We ran DFT-r2SCAN on orthorhombic Zr-Ga compound Zr3Ga in Pmma, No. 51 and found that its bulk modulus K is 102 GPa.

When B20 CoSi in P213 is calculated with r2SCAN+rVV10, the elastic shear modulus is 135 GPa and the Young's modulus of elasticity is 344 GPa.

We ran DFT-r2SCAN on monoclinic MnAlSi (manganese aluminum silicide) in C2/c, No. 15 and found that its calculated E_g is 0.7 eV.

We ran DFT-PBEsol on Hf6Sn3C4 in P63/mmc and found that its E_f is -0.8 eV/atom.

We ran DFT-r2SCAN on Mg3Ag5 in P2/m and found that its density ρ is 7.13 g cm⁻³, its decomposition energy (negative if stable) is 20 meV/atom, its atomization energy per atom is 2.59 eV/atom and its density of states at the Fermi level is 0.28 per eV per atom.

When tetragonal Ta5W17GaTe (tantalum tungsten gallium telluride) in I4mm, No. 107 is calculated with DFT-r2SCAN, the density ρ is 17.29 g cm⁻³, the decomposition energy (negative if stable) is 83 meV/atom, the atomization energy per atom is 7.56 eV/atom and the density of states at the Fermi level is 0.41 per eV per atom.

When monoclinic Ag2Ta4O11 (silver tantalum oxide) in C2/c, No. 15 is calculated with DFT-r2SCAN, the density ρ is 8.60 g cm⁻³, the decomposition energy (negative if stable) is 37 meV/atom and the atomization energy per atom is 6.61 eV/atom.

When rhombohedral HfN10NaSc7Ti in R3m, No. 160 is calculated with DFT (LDA), the E_f is -2.1 eV/atom.